Task: estimate the HSE06 result for SnInLiTe3Se (No. 1).
Answer: formation energy -0.6 eV/atom

Q: What does TPSS give for ZnBa2O2BrCl (No. 8) (remark: doubtful: it includes the strain energy of another functional's geometry)?
A: The formation energy is -2.3 eV/atom.